Relaxed structures from a DFT study of a Si vacancy near the interface of SiO2 on Si(111)

They can include metastable forms and reference structures, such as a clean host or a free molecule. Learned potentials proposed many of the starting structures, and made any amorphous part.

A periodic cell (H6O85Si181, charge -1, net moment 1 μB), relaxed in r2SCAN:
272
Lattice="11.5491 0 0 0 13.3358 0 -0.2515 0.7446 30.4363" pbc="T T T"
Si 9.556 3.597 0.587
Si 7.56 0.18 0.656
Si 11.422 0.228 0.665
Si 0.013 6.885 0.733
Si 9.549 10.247 0.668
Si 1.794 10.31 0.689
Si 5.565 10.33 0.714
Si 3.663 0.327 0.835
Si 1.946 3.42 0.754
Si 5.65 3.584 0.834
Si 3.728 6.962 0.77
Si 7.603 6.841 0.861
Si 7.639 2.454 1.386
Si 7.554 9.157 1.354
Si 11.471 2.437 1.46
Si 1.885 5.701 1.481
Si 9.602 5.782 1.491
Si 11.464 9.123 1.466
Si 3.68 9.202 1.544
Si 5.613 12.524 1.524
Si 9.502 12.464 1.467
Si 5.633 5.818 1.58
Si 1.73 12.477 1.589
Si 3.809 2.46 1.767
Si 0.116 2.257 3.833
Si 7.715 2.509 3.777
Si 9.64 5.739 3.842
Si 1.888 5.784 3.846
Si 7.587 9.142 3.755
Si 11.435 9.182 3.818
Si 9.545 12.453 3.817
Si 5.648 5.893 3.912
Si 3.629 9.421 3.883
Si 5.642 12.529 3.878
Si 3.836 2.446 4.061
Si 0.059 11.457 4.429
Si 9.619 1.347 4.59
Si 0.025 4.56 4.624
Si 7.641 4.745 4.586
Si 9.539 8.007 4.575
Si 1.819 8.064 4.588
Si 5.601 8.185 4.612
Si 7.596 11.355 4.591
Si 2.105 0.96 4.677
Si 5.834 1.394 4.662
Si 3.785 4.707 4.718
Si 3.511 11.811 4.652
Si -0.043 11.394 6.827
Si 7.657 4.724 6.948
Si 9.557 8.048 6.944
Si 1.857 8.055 6.945
Si 1.899 1.333 7.003
Si 5.762 1.373 7.014
Si 9.593 1.366 6.955
Si -0.031 4.688 6.972
Si 3.798 4.724 7.044
Si 5.702 8.086 6.967
Si 3.767 11.441 6.983
Si 7.645 11.366 6.95
Si 9.573 3.596 7.733
Si -0.059 6.931 7.731
Si 7.627 6.952 7.746
Si 1.838 10.287 7.721
Si 5.701 10.304 7.75
Si 9.597 10.283 7.713
Si -0.049 0.233 7.755
Si 7.677 0.247 7.764
Si 1.877 3.576 7.771
Si 5.748 3.608 7.761
Si 3.782 6.96 7.761
Si 3.824 0.286 7.852
Si 1.873 3.59 10.122
Si 5.752 3.606 10.107
Si 9.571 3.606 10.086
Si -0.047 6.937 10.097
Si 3.791 6.942 10.11
Si 7.633 6.948 10.118
Si 1.839 10.257 10.081
Si 5.711 10.286 10.113
Si 9.578 10.275 10.094
Si -0.073 13.58 10.12
Si 7.66 13.581 10.117
Si 3.813 0.28 10.199
Si -0.071 2.481 10.875
Si 3.821 2.531 10.908
Si 7.667 2.471 10.883
Si 1.874 5.818 10.902
Si 5.705 5.82 10.906
Si 9.573 5.835 10.869
Si -0.075 9.147 10.928
Si 3.773 9.169 10.867
Si 7.648 9.18 10.896
Si 1.857 12.466 10.887
Si 5.739 12.488 10.95
Si 9.554 12.477 10.953
Si -0.067 2.487 13.222
Si 7.68 2.467 13.234
Si 9.594 5.837 13.221
Si 3.773 9.162 13.211
Si 1.845 12.448 13.233
Si 3.833 2.553 13.251
Si 1.89 5.82 13.268
Si 5.701 5.806 13.269
Si -0.086 9.137 13.311
Si 7.654 9.176 13.267
Si 5.73 12.488 13.313
Si 9.523 12.488 13.332
Si 1.9 1.376 13.851
Si 7.677 4.702 13.936
Si 5.708 8.055 13.947
Si 5.734 1.408 14.029
Si -0.045 4.706 14.02
Si 1.877 8.04 14.049
Si 3.783 11.363 14.03
Si 9.588 1.389 14.117
Si 9.523 8.018 14.124
Si -0.105 11.373 14.075
Si 3.781 4.739 14.192
Si 7.611 11.356 14.199
Si 1.936 1.35 16.136
Si 7.703 4.666 16.253
Si 5.699 8.05 16.268
Si 5.728 1.418 16.372
Si -0.013 4.717 16.372
Si 1.891 8.041 16.407
Si 3.75 11.348 16.379
Si 11.383 11.364 16.436
Si 9.615 1.412 16.515
Si 9.484 7.951 16.525
Si 3.78 4.739 16.641
Si 7.561 11.334 16.625
Si 3.808 13.589 17.04
Si 1.777 10.278 17.103
Si 0.075 13.625 17.078
Si 1.818 3.458 17.162
Si 5.811 3.647 17.165
Si 9.623 3.684 17.247
Si 7.454 6.798 17.163
Si -0.033 6.933 17.174
Si 7.618 13.649 17.184
Si 3.86 7.056 17.316
Si 5.565 10.159 17.29
Si 9.499 10.162 17.325
H 3.762 13.623 18.521
O 0.543 0.459 18.664
O 1.519 3.005 18.743
O 6.917 6.481 18.72
O 1.666 10.312 18.739
O 7.431 0.54 18.811
O 6.157 3.88 18.775
O 9.736 3.915 18.89
O 4.14 7.446 18.924
O 5.251 9.853 18.907
O 9.556 9.933 18.975
Si 0.171 6.832 19.505
Si 1.194 1.642 19.561
Si 6.568 5.183 19.659
H 1.211 5.849 19.888
Si 4.543 8.729 19.87
O 10.257 6.287 20.051
O 0.605 8.294 20.124
O 7.977 11.67 20.086
Si 9.527 4.834 20.222
Si 1.621 9.568 20.163
Si 8.03 13.278 20.171
O 2.538 1.105 20.279
Si 8.904 10.381 20.386
O 9.541 13.791 20.37
O 7.934 4.921 20.48
O 3.147 9.194 20.545
O 0.126 1.923 20.736
O 5.312 5.383 20.675
O 7.993 9.244 21.081
O 5.537 8.489 21.151
O 1.12 10.66 21.234
O 10.053 10.746 21.441
O 7.192 13.783 21.422
Si 10.642 0.907 21.456
O 10.145 4.173 21.541
O 4.766 1.412 21.554
Si 3.167 1.476 21.712
Si -0.114 11.304 22.033
O -0.138 12.917 21.959
Si 6.708 9.168 22.068
O 2.702 2.968 22.152
Si 5.181 5.516 22.284
Si 6.026 0.886 22.406
O 1.369 6.809 22.615
O 6.306 10.644 22.602
O 10.015 1.793 22.667
O 6.622 6.106 22.695
O 3.925 6.445 22.751
Si 10.423 3.36 22.895
O 2.654 13.778 22.857
H 0.59 7.219 22.997
O 5.107 4.106 23.073
O 0.413 3.45 23.285
O 5.559 12.995 23.316
O 6.612 2.021 23.379
Si 1.981 3.392 23.549
O 7.075 8.417 23.478
Si 2.55 6.343 23.627
O 0.006 10.839 23.561
Si 6.035 11.577 23.892
Si 6.991 6.9 24.039
O 9.66 4.029 24.136
O 2.459 4.809 24.097
Si 5.975 3.274 24.152
Si 2.265 0.7 24.419
O 2.334 2.29 24.675
O 8.393 6.339 24.656
O 0.745 13.587 24.668
O 7.191 4.071 24.825
O 4.819 11.046 24.806
H 9.86 13.039 24.835
O 7.332 11.763 24.854
O 2.389 7.158 25.024
Si 0.719 10.575 24.975
O 2.3 10.869 24.951
Si 8.614 4.772 25.089
O 5.756 6.62 25.075
O 0.578 9.012 25.298
O 4.995 2.824 25.352
O 3.303 13.241 25.366
Si 3.545 11.655 25.595
Si 11.093 13.046 25.617
Si 1.475 7.939 26.108
O 0.014 11.544 26.058
Si 7.549 11.99 26.451
O 9.063 4.658 26.635
Si 5.692 6.244 26.662
O 7.559 13.559 26.83
Si 5.043 3.209 26.927
O 8.942 11.283 26.879
O 10.899 13.973 26.908
O 5.729 4.676 27.03
O 0.35 7.121 26.961
O 7.024 6.963 27.18
O 2.471 8.609 27.195
O 3.76 11.438 27.184
O 4.338 6.792 27.32
O 6.363 11.296 27.27
O 3.59 3.242 27.597
O 5.889 2.086 27.704
O 10.913 3.143 27.764
O 10.623 9.358 27.798
O 1.519 1.728 27.928
O 8.442 2.442 27.857
Si 9.411 3.716 27.913
Si 7.289 1.343 27.97
Si -0.082 1.64 28.03
Si 3.76 8.107 28.042
O 4.918 9.226 27.989
Si 5.024 10.837 28.01
O 9.465 7.034 28.074
Si 10.904 7.77 28.078
Si 9.293 10.253 28.079
O 8.049 9.212 28.195
Si 7.965 7.601 28.291
Si 2.646 2.575 28.721
O 9.27 4.441 29.356
O 9.418 11.085 29.45
O 7.273 14.038 29.447
O 10.989 1.065 29.455
O 0.007 7.58 29.532
O 5.062 11.333 29.53
O 1.965 3.781 29.587
O 3.373 7.771 29.557
H 1.563 10.962 29.631
O 3.443 1.515 29.656
O 7.291 7.214 29.688
H 5.24 4.357 29.786

A periodic cell (H6O85Si181, charge -1, net moment 1 μB), relaxed in r2SCAN:
272
Lattice="11.5491 0 0 0 13.3358 0 -0.2515 0.7446 30.4363" pbc="T T T"
Si 9.532 3.599 0.59
Si 1.797 10.241 0.612
Si 7.539 0.17 0.713
Si 11.419 0.241 0.708
Si -0.001 6.876 0.735
Si 9.543 10.246 0.673
Si 5.555 10.349 0.721
Si 3.771 0.341 0.803
Si 1.947 3.42 0.755
Si 5.649 3.592 0.839
Si 3.715 6.935 0.75
Si 7.592 6.844 0.853
Si 7.624 2.45 1.411
Si 7.54 9.163 1.35
Si 1.839 12.449 1.423
Si 11.456 2.466 1.456
Si 1.871 5.696 1.487
Si 9.583 5.786 1.498
Si 11.454 9.12 1.47
Si 3.678 9.173 1.517
Si 9.507 12.458 1.486
Si 5.625 5.824 1.585
Si 5.624 12.49 1.671
Si 3.808 2.463 1.767
Si 0.016 2.364 3.829
Si 7.643 2.507 3.797
Si 1.862 5.775 3.846
Si 9.584 5.757 3.849
Si 11.39 9.116 3.828
Si 7.543 9.172 3.758
Si 3.504 9.515 3.842
Si 2.048 12.112 3.775
Si 9.54 12.485 3.834
Si 5.602 5.944 3.916
Si 3.821 2.439 4.056
Si 5.529 12.413 4.076
Si 1.956 1.111 4.634
Si 9.573 1.378 4.607
Si -0.03 4.62 4.635
Si 7.59 4.756 4.593
Si 1.804 8.047 4.576
Si 9.468 8.009 4.583
Si 5.516 8.268 4.601
Si 11.503 11.348 4.575
Si 7.595 11.381 4.61
Si 5.788 1.33 4.681
Si 3.766 4.705 4.714
Si 3.921 11.436 6.747
Si 1.866 8.067 6.933
Si -0.012 11.361 6.937
Si 1.897 1.31 6.99
Si 5.761 1.383 7.022
Si 9.587 1.373 6.97
Si -0.032 4.697 6.981
Si 3.797 4.723 7.042
Si 7.65 4.731 6.952
Si 9.553 8.043 6.954
Si 5.697 8.111 6.958
Si 7.679 11.356 6.97
Si 1.979 10.316 7.647
Si 9.571 3.606 7.736
Si -0.048 6.943 7.73
Si 7.615 6.957 7.74
Si -0.053 0.237 7.764
Si 3.842 0.224 7.772
Si 7.675 0.245 7.767
Si 1.878 3.56 7.757
Si 5.747 3.612 7.765
Si 3.786 6.964 7.751
Si 5.72 10.319 7.769
Si 9.611 10.266 7.752
Si 1.888 10.262 10.027
Si 3.82 0.264 10.138
Si 1.881 3.583 10.111
Si 5.756 3.607 10.107
Si 9.577 3.609 10.088
Si -0.036 6.941 10.094
Si 3.801 6.944 10.102
Si 7.636 6.949 10.114
Si 5.742 10.281 10.122
Si 9.598 10.265 10.12
Si -0.061 13.579 10.126
Si 7.668 13.582 10.119
Si -0.064 2.482 10.872
Si 3.829 2.512 10.884
Si 7.674 2.471 10.882
Si 1.885 5.814 10.889
Si 5.711 5.819 10.904
Si 9.582 5.84 10.864
Si -0.03 9.155 10.91
Si 3.797 9.17 10.862
Si 7.667 9.173 10.911
Si 1.878 12.459 10.866
Si 5.742 12.489 10.939
Si 9.564 12.478 10.954
Si -0.056 2.486 13.219
Si 3.842 2.545 13.231
Si 7.69 2.467 13.231
Si 9.605 5.838 13.216
Si 3.789 9.16 13.206
Si 1.861 12.443 13.216
Si 1.901 5.816 13.258
Si 5.711 5.804 13.266
Si -0.061 9.136 13.298
Si 7.672 9.171 13.275
Si 5.738 12.49 13.303
Si 9.536 12.486 13.332
Si 1.911 1.37 13.839
Si 7.688 4.702 13.933
Si 5.721 8.052 13.947
Si 5.742 1.408 14.022
Si -0.033 4.705 14.014
Si 1.895 8.035 14.045
Si 3.795 11.361 14.026
Si 9.598 1.389 14.114
Si 9.546 8.018 14.121
Si -0.087 11.37 14.065
Si 3.791 4.731 14.179
Si 7.62 11.357 14.192
Si 1.948 1.347 16.125
Si 7.717 4.665 16.251
Si 5.713 8.048 16.266
Si 5.738 1.417 16.366
Si 0 4.716 16.367
Si 1.906 8.038 16.404
Si 3.763 11.346 16.376
Si 11.399 11.362 16.428
Si 9.626 1.411 16.511
Si 9.501 7.95 16.522
Si 3.793 4.737 16.63
Si 7.572 11.334 16.619
Si 3.819 13.588 17.035
Si 1.791 10.275 17.102
Si 0.087 13.622 17.069
Si 1.832 3.454 17.152
Si 5.822 3.646 17.158
Si 9.638 3.681 17.245
Si 7.469 6.797 17.16
Si -0.017 6.931 17.173
Si 7.628 13.648 17.18
Si 3.874 7.053 17.314
Si 5.579 10.157 17.288
Si 9.513 10.163 17.316
H 3.77 13.626 18.515
O 0.553 0.456 18.657
O 1.536 3.001 18.734
O 6.93 6.481 18.718
O 1.679 10.307 18.738
O 7.44 0.538 18.808
O 6.164 3.881 18.77
O 9.754 3.91 18.89
O 4.155 7.441 18.924
O 5.268 9.849 18.907
O 9.57 9.94 18.968
Si 0.188 6.826 19.503
Si 1.204 1.64 19.552
Si 6.58 5.182 19.653
H 1.228 5.843 19.884
Si 4.561 8.723 19.869
O 10.275 6.281 20.053
O 0.622 8.287 20.125
O 7.984 11.669 20.087
Si 9.541 4.83 20.22
Si 1.638 9.562 20.161
Si 8.038 13.278 20.168
O 2.542 1.099 20.279
Si 8.918 10.383 20.379
O 9.551 13.787 20.367
O 7.947 4.917 20.473
O 3.164 9.189 20.544
O 0.132 1.926 20.724
O 5.327 5.381 20.674
O 8.011 9.243 21.074
O 5.555 8.483 21.151
O 1.136 10.651 21.237
Si 10.655 0.905 21.447
O 10.067 10.749 21.434
O 7.203 13.785 21.42
O 10.147 4.172 21.548
O 4.771 1.401 21.551
Si 3.172 1.47 21.71
O -0.116 12.918 21.946
Si -0.099 11.305 22.026
Si 6.733 9.156 22.067
O 2.717 2.965 22.151
Si 5.2 5.508 22.283
Si 6.029 0.873 22.402
O 1.395 6.807 22.601
O 6.327 10.624 22.62
O 10.032 1.785 22.664
O 6.649 6.085 22.692
O 3.949 6.442 22.758
Si 10.437 3.352 22.894
O 2.656 13.777 22.859
H 0.612 7.217 22.974
O 5.12 4.096 23.07
O 0.428 3.449 23.278
O 5.559 12.973 23.301
O 6.606 1.998 23.391
Si 1.996 3.393 23.545
O 7.118 8.396 23.467
Si 2.568 6.343 23.623
O 0.011 10.851 23.559
Si 6.04 11.568 23.899
Si 7.022 6.883 24.032
O 9.681 4.006 24.149
O 2.472 4.809 24.095
Si 5.982 3.264 24.152
Si 2.273 0.702 24.422
O 2.347 2.292 24.675
O 8.413 6.314 24.669
O 0.753 13.592 24.683
O 7.205 4.051 24.82
O 4.821 11.039 24.811
O 7.327 11.775 24.873
H 9.862 13.069 24.869
O 2.392 7.16 25.019
Si 0.719 10.58 24.973
O 2.301 10.873 24.957
Si 8.628 4.744 25.097
O 5.777 6.618 25.059
O 0.577 9.015 25.291
O 5.005 2.836 25.363
O 3.313 13.241 25.367
Si 3.549 11.654 25.599
Si 11.105 13.053 25.637
Si 1.477 7.944 26.1
O 0.012 11.543 26.06
Si 7.536 11.978 26.473
O 9.062 4.604 26.647
Si 5.707 6.269 26.649
Si 5.067 3.238 26.932
O 8.938 11.281 26.892
O 7.528 13.539 26.884
O 10.934 13.964 26.944
O 5.754 4.704 27.03
O 0.355 7.127 26.961
O 7.025 7.013 27.165
O 2.471 8.621 27.186
O 3.759 11.442 27.189
O 4.348 6.821 27.289
O 6.359 11.25 27.275
O 3.61 3.278 27.596
O 5.916 2.127 27.72
O 10.93 3.129 27.822
O 10.629 9.363 27.804
O 1.559 1.725 27.943
O 8.48 2.384 27.923
Si 9.417 3.686 27.94
Si 7.28 1.332 28.02
Si 3.745 8.104 28.048
Si 5.013 10.85 28.038
Si -0.042 1.631 28.062
O 9.464 7.036 28.056
Si 10.904 7.771 28.074
O 4.884 9.241 28.081
Si 9.302 10.261 28.095
O 8.064 9.22 28.245
Si 7.969 7.608 28.297
Si 2.687 2.586 28.719
O 9.247 4.447 29.36
O 11.07 1.034 29.494
O -0.007 7.577 29.534
O 3.328 7.697 29.538
O 9.439 11.106 29.458
O 5.063 11.405 29.541
O 7.214 14.034 29.5
O 3.531 1.537 29.631
O 1.982 3.769 29.595
H 1.512 10.909 29.557
O 7.29 7.196 29.683
H 5.239 4.367 29.792

A periodic cell (H6O85Si181, charge -1, net moment 1 μB), relaxed in r2SCAN:
272
Lattice="11.5491 0 0 0 13.3358 0 -0.2515 0.7446 30.4363" pbc="T T T"
Si 9.49 3.601 0.585
Si 9.534 10.242 0.648
Si 7.531 0.155 0.662
Si 3.698 6.927 0.75
Si 11.529 6.887 0.727
Si 5.545 10.309 0.699
Si 11.369 0.229 0.786
Si 1.888 3.423 0.769
Si 5.621 3.567 0.835
Si 7.57 6.833 0.845
Si 1.763 10.308 0.832
Si 3.619 0.329 0.953
Si 7.537 9.15 1.338
Si 7.597 2.424 1.399
Si 11.401 2.474 1.473
Si 1.842 5.704 1.49
Si 9.566 5.788 1.484
Si 11.413 9.111 1.51
Si 3.684 9.152 1.539
Si 9.452 12.431 1.513
Si 5.58 12.496 1.525
Si 5.609 5.798 1.576
Si 3.762 2.489 1.787
Si 1.663 12.453 1.81
Si 7.57 9.145 3.742
Si 7.652 2.416 3.789
Si 9.555 5.794 3.833
Si 11.363 9.333 3.847
Si 9.625 12.294 3.849
Si 11.442 2.459 3.853
Si 1.827 5.809 3.853
Si 5.658 5.797 3.91
Si 3.715 9.146 3.887
Si 5.617 12.488 3.867
Si 3.758 2.477 4.072
Si 1.594 12.364 4.3
Si 9.528 8.05 4.536
Si 9.556 1.238 4.58
Si 7.626 4.663 4.583
Si 11.464 4.685 4.638
Si 5.671 8.046 4.614
Si 1.726 8.086 4.571
Si 7.593 11.371 4.551
Si 1.799 1.349 4.737
Si 5.728 1.359 4.671
Si 3.736 4.726 4.725
Si 3.708 11.37 4.7
Si 0.211 11.551 6.566
Si 9.598 1.374 6.941
Si 7.673 4.736 6.94
Si 1.868 8.077 6.926
Si 9.586 8.101 6.901
Si 7.708 11.388 6.906
Si 5.765 1.389 7.013
Si -0.045 4.739 6.986
Si 3.809 4.761 7.049
Si 5.742 8.077 6.97
Si 3.876 11.387 7.034
Si 1.879 1.451 7.07
Si 9.757 10.383 7.518
Si -0.025 0.269 7.742
Si 7.686 0.258 7.749
Si 9.58 3.604 7.727
Si -0.052 6.978 7.729
Si 7.674 6.972 7.736
Si 1.894 10.312 7.694
Si 3.82 0.295 7.79
Si 5.756 3.631 7.752
Si 1.881 3.666 7.814
Si 3.799 6.992 7.753
Si 5.811 10.289 7.772
Si 9.661 10.329 9.967
Si -0.051 0.261 10.108
Si 7.674 0.263 10.101
Si 1.883 3.636 10.149
Si 5.766 3.626 10.096
Si 9.585 3.62 10.079
Si -0.032 6.967 10.091
Si 3.81 6.965 10.102
Si 7.668 6.964 10.103
Si 1.868 10.282 10.059
Si 5.77 10.289 10.119
Si 3.822 0.292 10.152
Si 3.808 9.192 10.849
Si 7.732 9.209 10.84
Si -0.057 2.5 10.867
Si 3.835 2.544 10.887
Si 7.679 2.486 10.872
Si 5.729 5.843 10.889
Si 9.598 5.849 10.864
Si 1.89 5.858 10.912
Si -0.048 9.181 10.9
Si 1.877 12.484 10.873
Si 5.752 12.505 10.925
Si 9.577 12.494 10.921
Si -0.054 2.5 13.214
Si 7.693 2.481 13.221
Si 3.848 2.563 13.232
Si 9.614 5.851 13.215
Si 3.796 9.18 13.195
Si 7.702 9.197 13.223
Si 1.863 12.463 13.221
Si 1.904 5.844 13.271
Si 5.721 5.823 13.252
Si -0.069 9.16 13.289
Si 5.741 12.504 13.29
Si 9.54 12.499 13.305
Si 1.915 1.39 13.838
Si 7.694 4.717 13.925
Si 5.743 8.077 13.911
Si 5.747 1.421 14.016
Si -0.027 4.718 14.015
Si 1.895 8.065 14.038
Si 3.799 11.378 14.023
Si 9.599 1.399 14.101
Si 9.548 8.033 14.116
Si -0.09 11.389 14.061
Si 3.799 4.752 14.173
Si 7.627 11.37 14.167
Si 1.946 1.357 16.123
Si 7.715 4.673 16.243
Si 5.717 8.059 16.238
Si 5.737 1.423 16.359
Si -0.001 4.722 16.368
Si 1.899 8.057 16.397
Si 3.759 11.357 16.375
Si 11.39 11.37 16.423
Si 9.621 1.416 16.5
Si 9.493 7.96 16.52
Si 3.792 4.743 16.622
Si 7.567 11.34 16.594
Si 3.818 13.6 17.033
Si 1.783 10.29 17.103
Si 0.082 13.63 17.06
Si 1.83 3.461 17.156
Si 5.822 3.651 17.15
Si 9.633 3.687 17.237
Si 7.459 6.802 17.155
Si -0.022 6.941 17.164
Si 7.625 13.648 17.17
Si 3.871 7.061 17.285
Si 5.576 10.162 17.273
Si 9.499 10.174 17.312
H 3.77 13.645 18.513
O 0.547 0.459 18.647
O 1.538 3 18.737
O 6.908 6.482 18.709
O 1.663 10.329 18.74
O 7.429 0.518 18.799
O 6.167 3.878 18.762
O 9.745 3.911 18.883
O 4.151 7.442 18.895
O 5.273 9.845 18.892
O 9.531 9.963 18.965
Si 0.187 6.831 19.493
Si 1.193 1.639 19.551
Si 6.571 5.18 19.649
Si 4.557 8.718 19.848
H 1.231 5.849 19.87
O 10.277 6.28 20.044
O 0.618 8.293 20.112
O 7.941 11.668 20.134
Si 9.537 4.832 20.213
Si 1.632 9.569 20.156
Si 8.015 13.278 20.173
O 2.521 1.087 20.289
Si 8.892 10.385 20.389
O 9.537 13.764 20.356
O 7.943 4.929 20.464
O 3.162 9.191 20.521
O 0.11 1.921 20.713
O 5.316 5.355 20.675
O 5.548 8.454 21.127
O 8.004 9.227 21.082
O 1.131 10.643 21.247
Si 10.638 0.893 21.435
O 10.058 10.745 21.425
O 7.184 13.841 21.407
O 10.142 4.168 21.538
O 4.738 1.405 21.572
Si 3.138 1.464 21.725
O -0.126 12.914 21.943
Si -0.111 11.3 22.026
Si 6.713 9.125 22.059
O 2.675 2.961 22.153
Si 5.179 5.479 22.286
Si 6.005 0.874 22.407
O 10.001 1.773 22.644
O 1.38 6.813 22.588
O 6.289 10.589 22.604
O 6.628 6.05 22.698
O 3.93 6.421 22.75
Si 10.405 3.338 22.885
O 2.613 13.776 22.876
H 0.606 7.241 22.961
O 5.09 4.074 23.087
O 0.39 3.428 23.298
O 5.545 12.944 23.265
O 6.56 1.974 23.436
O 7.079 8.364 23.465
Si 1.96 3.386 23.551
Si 2.546 6.338 23.613
O -0.016 10.85 23.561
Si 6.015 11.542 23.876
Si 6.991 6.852 24.038
O 9.623 3.982 24.125
O 2.432 4.808 24.09
Si 5.939 3.248 24.188
Si 2.243 0.704 24.444
O 2.327 2.295 24.684
O 8.385 6.292 24.671
O 0.724 13.607 24.736
O 4.795 11.031 24.796
O 7.308 11.739 24.841
O 7.166 4.031 24.859
O 2.276 10.874 24.943
H 9.841 13.065 24.893
O 2.374 7.157 25.008
Si 0.697 10.572 24.972
Si 8.599 4.723 25.1
O 5.75 6.57 25.068
O 0.561 9.005 25.286
O 4.949 2.833 25.395
O 3.296 13.237 25.37
Si 3.527 11.647 25.588
Si 11.075 13.039 25.675
Si 1.455 7.928 26.094
O -0.007 11.525 26.069
Si 7.522 11.95 26.439
O 9.076 4.593 26.637
Si 5.681 6.219 26.66
O 7.524 13.516 26.832
O 0.33 7.107 26.947
O 8.918 11.249 26.861
Si 5.029 3.193 26.975
O 10.874 13.91 27.009
O 5.72 4.66 27.073
O 7.008 6.957 27.166
O 2.449 8.593 27.187
O 3.739 11.416 27.175
O 4.318 6.777 27.288
O 6.34 11.243 27.253
O 5.875 2.05 27.722
O 3.606 3.209 27.706
O 10.605 9.339 27.785
O 1.513 1.732 27.883
O 8.425 2.386 27.864
O 10.88 3.082 27.888
Si 9.378 3.67 27.94
Si 7.268 1.293 27.979
Si 3.732 8.075 28.033
O 4.883 9.203 28.016
Si 4.999 10.812 28.006
Si -0.073 1.589 28.104
O 9.446 7.012 28.066
Si 10.885 7.751 28.068
Si 9.278 10.234 28.071
O 8.037 9.193 28.208
Si 7.947 7.582 28.288
Si 2.597 2.541 28.768
O 9.174 4.432 29.355
O 9.41 11.082 29.43
O -0.014 7.571 29.525
O 3.338 7.697 29.537
O 5.039 11.332 29.519
O 7.254 13.987 29.454
O 11.156 0.988 29.565
O 1.903 3.755 29.609
O 7.256 7.191 29.674
O 3.257 1.428 29.759
H 5.2 4.313 29.789
H 1.562 11.209 29.782
